* LaPtGe2Si (space group I4mm): r2SCAN meta-GGA formation energy from the elements -0.82 eV atom⁻¹
* monoclinic Cu$_2$CdSiSeTe$_3$ (space group Cm): SevenNet-l3i5 (machine-learned potential) lowest optical-branch frequency at the BZ center (negative for an imaginary mode) 44.50 cm⁻¹
* tetragonal CuAl$_3$P$_2$Se$_2$ (space group P$\bar{4}$m2): DFT (PBEsol) volume 20.9 Å³/atom
* tetragonal TaAg$_2$Cu$_3$ (space group P4mm), under 8 GPa: DFT (PBEsol) lowest optical-branch frequency at the BZ center (negative for an imaginary mode) 83.42 cm⁻¹
* monoclinic ordered Ba$_{0.75}$Sr$_{0.25}$C$_2$ (space group C2), +5.4% [100]/[010] shear strain: HSE06 hybrid DFT lowest optical-branch frequency at the BZ center (negative for an imaginary mode) 41.93 cm⁻¹
* rhombohedral GeTe, under uniaxial strain of +1% in the [11$\bar{2}$0] direction: TPSSh theoretical VBM–CBM gap 0.79 eV; vs expt.: unstrained GeTe (R3m): optical gap = 0.5 eV
* rhombohedral YCo$_2$Zn (space group R3m): HSE06 hybrid DFT theoretical VBM–CBM gap 0.00 eV
* PdZn3N (space group Pm-3m): DFT-LDA formation energy from the elements 0.08 eV atom⁻¹
* hexagonal VSe$_2$ (space group P6$_3$/mmc), in the unit cell of VS$_2$: r²SCAN+D3(BJ) mean density of states in a window of roughly ±0.2 eV centred on E$_F$ 0.182 states/eV per atom, spin polarisation in the vicinity of the Fermi level -20.12 %, maximum spin magnetic moment on a single atom 0.932 Bohr magnetons
* monoclinic Ti$_5$Cd (space group P2/m): r2SCAN meta-GGA volume 17.7 Å³/atom
* monoclinic K$_3$Tl$_2$InO$_6$ (space group C2/m): TASK conduction-band effective mass 0.46 m₀
* trigonal V$_3$Mo$_3$Al$_2$C$_4$ (space group P$\bar{3}$m1), in the unit cell of Ta$_3$Mo$_3$Al$_2$C$_4$: r²SCAN+SOC mean density of states in a window of roughly ±0.4 eV centred on E$_F$ 0.728 states/eV per atom